fluorinated m-HfO₂(1̄11) at a coverage of 18.3 F atoms nm⁻², N atom (bonded to 2 C and Si) of intact adsorbed SiH3(NiPr2), surface coverage 0.76 nm⁻²
functional: r²SCAN ΔSCF on r²SCAN+rVV10 geometries
remark: its lab check passed, but had no case like this; the surface is metastable, as it has a lower form; a bond of the surface opens
binding energy E_b of the nitrogen 1s level with respect to the vacuum level of the surface without adsorbates (calibrated to one measured line): 403.85 eV

adsorbate-free β-Si₃N₄(0001), surface N atom (bonded to 2 Si, and to Ti of the adsorbate; 0.3 Å below the adsorbate-free surface's top heavy atom; N-Si 1.70 to 1.75 Å, N-adsorbate Ti 2.13 Å; one of 2 alike) beside reacted Ti(NMe2)4 (split into C6H18N3Ti (on N and Si) and C2H6N (on Si)), surface coverage 0.67 nm⁻²
functional: HSE06 ΔSCF on r²SCAN+rVV10 geometries
remark: its lab check passed, but had no case like this; the surface is metastable, as it has a lower form; other products may be lower
binding energy E_b of the nitrogen 1s level with respect to the vacuum level of the surface without adsorbates (calibrated to one measured line): 402.19 eV
N 1s core-level shift with respect to the substrate line: -0.47 eV